Calculated properties

| formula | space group | system | functional | remark | result |
|---|---|---|---|---|---|
| 1 ML H(fcc)/Ru(0001) | - | P atom (bonded to 3 Cl, and to Ru of the surface) of intact adsorbed PCl3, surface concentration Γ = 0.99 nm⁻² | PBEsol ΔSCF on r²SCAN+rVV10 geometries | its lab check passed, but had no case like this | core-level P 2p3/2 binding energy (from the Fermi level, calibrated to one measured line) 132.26 eV |
| the reaction Rh(acac)(cod)* → Rh(cyclo[CCH2CH2CHCHCH2CH2CH])(acac)* + H* on Rh(211) | - | acac: acetylacetonate, cod: 1,5-cyclooctadiene | optB88-vdW//rev-vdW-DF2 | this method puts whole depositions too far uphill; an adsorbate's ring lies on the surface, and has nearly left its metal | reaction energy (each species adsorbed separately) -0.32 eV |
| ferroelectric orthorhombic hafnia | - | silicon–hydrogen complex (Si$_{Hf}$–H$_{i}$), charge 0, spin 1/2, about C1 symmetry, nucleus: Hf with 7 O at 2.09 to 2.28 Å, 3.29 Å from the atom with the most spin | r²SCAN on HSE06 geometries | this charge is never the stable one; the electron may be partly the host's own; the isotropic part lacks core polarization | isotropic ¹⁷⁷Hf hyperfine coupling a 7.30 MHz; axial ¹⁷⁷Hf hyperfine coupling b (A∥ = a + 2b) 0.62 MHz |
| V2N | P-31m | Ag on V's site, rich limits set by the pure elements or spontaneous vacancies, ignoring other compounds | DFT (r2SCAN) | not checked against measurements | solution energy (V-rich, Ag from bulk Ag) 4.37 eV; solution energy (N-rich, Ag from bulk Ag) 2.73 eV |
| amorphous In-Ga-Zn oxide (In:Ga:Zn = 3:1:1) | - | O atom (bonded to 2 In and 2 Zn; to 1 In and 2 Zn without the defect; 2.71 Å from the defect) at an O vacancy holding one H (charge -1; as H on metal; the missing O was bonded to 2 In and 2 Zn; nearest metals Zn at 1.8 Å, Zn at 1.9 Å, In at 2.1 Å, In at 2.6 Å and Zn at 3.7 Å) | DFT (r2SCAN) | not checked against measurements; a learned potential made the glass; it may ionize in a larger cell; metals trap two of the electrons, and in HSE06 such forms are almost never as stable as charge +1; without the cell's charged background, about 0.2 eV higher per unit of positive charge; with the core hole its sign may differ | initial-state O 1s binding-energy shift (relative to its element's mean in the defect-free film) -0.69 eV; initial-state O 1s binding-energy shift (relative to the same atom without the defect) -0.03 eV |
| HfZrO4 | Pc | N on O's site next to Y on Zr's site, polar orthorhombic phase, Hf and Zr in alternate (001) planes, charge +3, at a 3-fold site of O, C1 symmetry, local vibrational mode: the 2nd highest of 2, mainly a stretch of O-N | PBEsol at r²SCAN's lattice | its lab check passed, but had no case like this | harmonic wavenumber 984 cm-1 |
| c-boron nitride | - | carbon–oxygen complex (C$_{B}$–O$_{N}$), charge +1, spin 1/2, about C3v symmetry, nucleus: B with 4 N at 1.54 to 1.58 Å, 2.33 Å from the atom with the most spin, mean of 3 alike | DD-PBE0 on HSE06 geometries | - | isotropic ¹¹B hyperfine coupling a 25.0 MHz; axial ¹¹B hyperfine coupling b (A∥ = a + 2b) 2.47 MHz; quadrupole coupling eQVzz/h of ¹¹B 0.53 MHz; net spin on the atom (in its Voronoi cell) 0.025 electrons |
| amorphous phase of In-Ga-Zn-O with 1:4:1 cation stoichiometry | - | O atom (bonded to 1 In and 3 Ga; 2.83 Å from the defect) at an O vacancy holding two H (charge 0; as two H on metals; the missing O was bonded to 3 Ga and 1 Zn; nearest metals Ga at 1.7 Å, Ga at 2.0 Å, Ga at 2.4 Å, Zn at 2.7 Å and Ga at 3.5 Å) | DFT (r2SCAN) | such values missed their lab check; a learned potential made the glass | quadrupole coupling C_Q of ¹⁷O 1.95 MHz; field-gradient asymmetry η 0.41 |
| amorphous Ga-Zn-O with Ga:Zn = 1:5 | - | Zn atom (with a share of the trapped electrons; neighbours O at 1.93 and 1.96 Å; H at 2.05 Å; nearest metal Zn at 2.35 Å; 1.82 Å from the defect) at an O vacancy with one H 2.6 Å away (charge -1; as H on metal; the missing O was bonded to 1 Ga and 2 Zn; the metals nearest to the vacant site are Zn at 1.4 Å, Zn at 1.5 Å, Zn at 1.8 Å, Ga at 2.5 Å and Zn at 2.9 Å) | HSE06 on r²SCAN geometries | such values missed their lab check; a learned potential made the glass; it may ionize in a larger cell; metals trap two of the electrons, and in HSE06 such forms are almost never as stable as charge +1 | quadrupole coupling C_Q of ⁶⁷Zn 30.8 MHz; field-gradient asymmetry η 0.46 |
| amorphous In-Zn-O with In:Zn = 1:2 | - | In atom (with a share of the trapped electrons; neighbours O at 2.16, 2.21, 2.23 and 2.26 Å; nearest metal Zn at 2.63 Å; 2.59 Å from the defect) at interstitial H (charge -1; as a hydroxyl; nearest metals Zn at 2.4 Å, Zn at 2.4 Å, Zn at 2.4 Å, Zn at 2.4 Å and In at 2.5 Å) | LAK on r²SCAN geometries | such values missed their lab check, which had only other elements; a learned potential made the glass; it may ionize in a larger cell; metals trap two of the electrons, and in HSE06 such forms are almost never as stable as charge +1 | quadrupole coupling C_Q of ¹¹⁵In -345 MHz; field-gradient asymmetry η 0.47 |
| the gas-phase protolysis ZrF3I + HI → ZrF2I2 + HF | - | - | ωB97X-D3(BJ) | - | activation entropy at 298 K and 1 bar (from separated reactants, singlet path) -139.1 J/(mol K); zero-point contribution to the activation enthalpy (from separated reactants, singlet path) -0.4 kJ/mol |
| 4H-SiC | P63mc | C on Si's site next to C on Si's site, 4H polytype, charge +1, C1 symmetry, local vibrational mode: the highest of 5 | DFT (r2SCAN) | may lie within the host's longitudinal optical band | isotope shift of the harmonic wavenumber (¹³C in place of ¹²C at both of the defect's C) -20.3 cm-1 |
| single Ga adatom on clean RuAl(110) | - | - | transition-state theory on r²SCAN+rVV10 with rev-vdW-DF2's prefactor | this method missed its lab check on barriers; the program warned about an electronic state; the slab's magnetism may be an artefact | rate per path of hopping in the second easiest direction (25 °C) 0.0017 s⁻¹; rate per path of hopping in the second easiest direction (100 °C) 2.1 s⁻¹; rate per path of hopping in the second easiest direction (250 °C) 7000 s⁻¹; rate per path of hopping in the second easiest direction (400 °C) 620000 s⁻¹ |
| amorphous In-Zn oxide (In:Zn = 1:1) | - | O atom (bonded to 1 In and 2 Zn; 3.56 Å from the defect) at an O vacancy (charge +2; the missing O was bonded to 1 In and 2 Zn; nearest metals Zn at 2.0 Å, In at 2.1 Å, Zn at 2.4 Å, Zn at 3.4 Å and Zn at 3.4 Å) | HSE06 on r²SCAN geometries | such values missed their lab check; a learned potential made the glass; includes a lasting rearrangement of the glass | quadrupole coupling C_Q of ¹⁷O 5.03 MHz |
| GaAs (111)B (clean, 2x2 reconstruction) | - | neutral Se atom on As's site, 1.66 nm² supercell | r²SCAN+rVV10 | - | mean length of the Se atom's bonds to the host (in the top atomic layer (a threefold site)) 2.48 Å; mean length of the Se atom's bonds to the host (in the fifth atomic layer) 2.55 Å |
| Ga_Si defect near the interface between amorphous SiO$_{2}$ and the amorphous InGaZnO$_{4}$ beneath it | - | at a depth of 5.7 Å in amorphous SiO$_{2}$ from interface 2, 4-fold coordinated by O | TASK | one site in one model; shallow levels aren't counted | stable charge with the Fermi level at the VBM of amorphous InGaZnO4 1 e; stable charge with the Fermi level at the CBM of amorphous InGaZnO4 -1 e |
| m-zirconium dioxide | - | lanthanum–hydrogen complex (La$_{Zr}$–H$_{i}$), charge -1, spin 1/2, about C1 symmetry, nucleus: O with 4 Zr at 2.14 to 2.26 Å, 2.19 Å from the atom with the most spin | hybrid DFT (HSE06) | this charge is never the stable one | isotropic ¹⁷O hyperfine coupling a -0.40 MHz; axial ¹⁷O hyperfine coupling b (A∥ = a + 2b) -6.58 MHz; quadrupole coupling eQVzz/h of ¹⁷O -0.61 MHz; field-gradient asymmetry η 0.26; net spin on the atom (in its Voronoi cell) 0.076 electrons; net p spin on the atom (in its PAW sphere) 0.018 electrons |
| gaseous CoHF2 | - | name: difluorohydridocobalt | binary-encounter-Bethe (BEB) theory on G0W0 levels//ωB97X-D3(BJ) | not checked against measurements | peak total electron-impact ionization cross section 6.28 Å²; electron energy at the peak of the ionization cross section 121 eV |
| TiN(111), with a full layer of NH in the places of the next N | - | band of the symmetric Mo-O stretch of O bonded to Mo (one mode per cell) at the reacting site after the step N-H* + MoO2Cl2 → N-MoO2Cl* + HCl, 0.9 nm² cell | DFT (PBEsol) | an idealized termination; the product may have lower forms | mean length of the stretching bonds 1.717 Å |
| Ga vacancy near the HfO$_{2}$/GaN(0001) interface | - | 3.5 Å inside GaN from its Ga-polar (0001) interface with HfO$_{2}$ (interface 1), bonded to 4 N | DFT (r2SCAN) | one site in one model; the same calculation in HSE06 missed its lab check | effective correlation energy U (charge -2) 0.48 eV |
| rhombohedral indium monoselenide | - | interstitial nickel atom, μ$_{i}$ = μ$_{i}$(pure element) for every species | r²SCAN+rVV10 with HSE06 band edges | a lower state may be missing; not checked against measurements | formation energy with Fermi level in mid gap 1.15 eV; most stable charge with Fermi level in mid gap 0.00 e |
| the reactant complex of the gas-phase protolysis HfI4 + CH3C(O)OH → Hf(CH3C(O)O)I3 + HI | - | singlet | ωB97X-D3(BJ) | - | H-I distance (bond that the reaction forms) 2.44 Å; H-I Mayer bond order (bond that the reaction forms) 0.17 |
| cubic MgZn$_{3}$Se$_{4}$ (magnesium zinc selenide) | P-43m | interstitial nickel atom, alloy with ordered site occupancies | r²SCAN with HSE06 band edges | a lower state may be missing | zero phonon line (hole capture at charge 0) 1.51 eV; relaxation energy (hole capture at charge 0) 0.32 eV; mean phonon energy (hole capture at charge 0) 25 meV; lower bound on the Huang Rhys factor (hole capture at charge 0) 12.8; classical barrier to nonradiative capture (hole capture at charge 0) 1.11 eV; emission width at 300 K (hole capture at charge 0) 0.31 eV |
| process 2 MoSF$_{4}$(cr) → Mo$_{2}$F$_{8}$S$_{2}$(g) | - | chain structure, space group Pca21, 24 formula units per primitive cell | rev-vdW-DF2 | this method missed its lab check on differences between like compounds; the volume may be wrong, to judge by measurements; this functional's sublimation energies depend on the pseudopotentials | static sublimation energy (no vibrations) 91.5 kJ/mol; sublimation enthalpy at 298 K (estimated as the static energy minus 2RT) 86.6 kJ/mol |